DFT results

near-interfacial Ag_i defect in an a-HfO2/a-InGaZn4O7 stack, depth 3.7 Å in amorphous InGaZn4O7 measured from interface 2, bonds to 4 O in the +5 charge state and to 3 O and 3 Zn in the +1 state by HSE06 (remark: one site in one model; a metastable level; includes a wider rearrangement of the stack; the defect moves or rebonds away from this site; its depth differs with its charge) -> +4/+1 CTL referenced to the VBM of amorphous InGaZn4O7 1.01 eV
C_O + H near the interface of amorphous Al2O3 on amorphous InGaZn4O7, depth in a-InGaZn4O7 = 1.9 Å, relative to interface 1 by HSE06 (remark: one site in one model; the glass itself may hold the carrier; the passivant doesn't stay bonded at the defect; includes a wider rearrangement of the stack; an unsure charge correction; this method missed its lab check) -> +7/0 CTL referenced to the VBM of amorphous InGaZn4O7 2.44 eV